Simulation summary

With PET-OMat, on slabs that it relaxed and DFT didn't, we obtain for LiRhO2 [P-3m1, no. 164] (face: (0 0 1)) a mean surface energy of the equilibrium shape, from slabs that a learned potential alone relaxed of 1.09 J/m², a share of the equilibrium shape on its main form of face, from slabs that a learned potential alone relaxed of 51 %, a flatness of the equilibrium shape, from slabs that a learned potential alone relaxed of 1.15, an elongation of the equilibrium shape, from slabs that a learned potential alone relaxed of 1 and a sphericity of the equilibrium shape, from slabs that a learned potential alone relaxed of 0.91.
Calculations on Gd2Fe2I [P-6m2, no. 187] (face: (0 0 1)) with PET-OMat, on slabs that it relaxed and DFT didn't yield a mean surface energy of the equilibrium shape, from slabs that a learned potential alone relaxed of 0.29 J/m², a share of the equilibrium shape on its main form of face, from slabs that a learned potential alone relaxed of 52 %, a flatness of the equilibrium shape, from slabs that a learned potential alone relaxed of 1.8, an elongation of the equilibrium shape, from slabs that a learned potential alone relaxed of 1, a sphericity of the equilibrium shape, from slabs that a learned potential alone relaxed of 0.84 and a share of the equilibrium shape on {001}, from slabs that a learned potential alone relaxed of 48 %.